When Cr substituting for Fe (site 1 of 2) in Cs6Fe2O5 (space group Cm) (1 in 4) is calculated with DFT-HSE06, the total spin moment per cell is 2 μB and the maximum atom-resolved spin moment is 3.356 μB.
We ran r2SCAN+rVV10+SOC on a neutral Sc vacancy in LaSc2Ga2 (space group I4/mmm) (25-atom cell, from the pure elements) (remark: doubtful: it includes the strain energy of another functional's geometry) and found that its defect formation energy is 2.07 eV.
We ran DFT-r2SCAN on the (110) surface of TaPd2Zn (space group P4/mmm) (6.0 Å film) and found that its DOS near E_F (about ±0.2 eV) is 0.593 states/eV per atom.
We ran DFT-r2SCAN on the point defect Ta_Ti (site 1 of 2) in orthorhombic Ti3Rh (space group Cmcm) (site fraction 1/24) and found that its DOS near E_F (about ±0.4 eV) is 0.917 states/eV per atom.